Simulation summary

PBEsol+SOC gives VCu8 in I4/mmm a total magnetic moment per atom of 0.28 μB per atom.
LDA gives Sr2CuSeO6 in I4/m (on the lattice of Sr2CuTeO6) (remark: doubtful: the run may have ended in a false, metastable or unconverged electronic or spin state) a total magnetic moment per atom of 0.00 μB per atom.
HSE gives tetragonal RuCo$_3$CuAl$_3$ in #99 a total magnetic moment per atom of 0.58 μB per atom.
r²SCAN gives tetragonal Sc$_4$TaNbCo$_6$ in #139 a total magnetic moment per atom of 0.36 μB per atom.
mTASK gives MnSe in P63mc (remark: not the ground state) a total magnetic moment per atom of 2.50 μB per atom.
MGGAC gives rhombohedral Ti$_3$VCrN$_5$ in #160 (-1% biaxial strain in the (0001) plane) a total magnetic moment per atom of 0.33 μB per atom.
HSE gives rhombohedral BiVCl$_6$ in #148 (+2% uniaxial strain along [0001], other dimensions held) a total magnetic moment per atom of 0.25 μB per atom.
PBEsol+SOC predicts that monoclinic Ag$_2$MnSiSSe$_3$ in #8 has a total magnetic moment per atom of 0.62 μB per atom.
r²SCAN-L gives Cr3MnSe8 in R-3m a total magnetic moment per atom of 0.82 μB per atom.
HSE predicts that NpCuSbO in P4/nmm has a total magnetic moment per atom of 0.88 μB per atom.
vdW-DF-cx gives CoZn in Pmmn a total magnetic moment per atom of 0.60 μB per atom.
HSE predicts that triclinic FeCo$_3$Pd in #1 (Cm order) has a total magnetic moment per atom of 1.88 μB per atom.
r²SCAN predicts that hexagonal Ni$_3$In (+1.5% biaxial strain in the (0001) plane) has a total magnetic moment per atom of 0.20 μB per atom.
GGA-PBEsol gives rhombohedral TiScBr$_6$ in #148 (on the lattice of TiGaBr6) a total magnetic moment per atom of 0.12 μB per atom.
PBE+U gives tetragonal Gd$_{10}$CoSnSb$_4$ in #97 a total magnetic moment per atom of 4.92 μB per atom.
GGA-PBEsol gives tetragonal USbS in #129 a total magnetic moment per atom of 0.84 μB per atom.
MS1 gives trigonal CoNi$_4$Al$_5$ in #156 (at 4 GPa) a total magnetic moment per atom of 0.20 μB per atom.
r²SCAN predicts that rhombohedral CaFeSb$_2$O$_6$ in #146 (on the lattice of CaFeBi2O6) has a total magnetic moment per atom of 0.40 μB per atom.
PBEsol+SOC predicts that cubic Np$_3$Te$_4$ in #220 has a total magnetic moment per atom of 1.69 μB per atom.
r²SCAN gives monoclinic RbH$_3$Cu$_2$S$_2$O$_{10}$ in #12 (remark: not the ground state) a total magnetic moment per atom of 0.11 μB per atom.
LDA predicts that rhombohedral CrWN$_2$ in #160 (spins 120° spiral) has a total magnetic moment per atom of 0.00 μB per atom.
HSE predicts that Pd2Ni13 in P-1 has a total magnetic moment per atom of 0.79 μB per atom.
MGGAC predicts that PtCo4Ni3 in Pmm2 has a total magnetic moment per atom of 1.26 μB per atom.
r²SCAN predicts that cubic CrAg$_3$Se$_4$ in #215 has a total magnetic moment per atom of 0.15 μB per atom.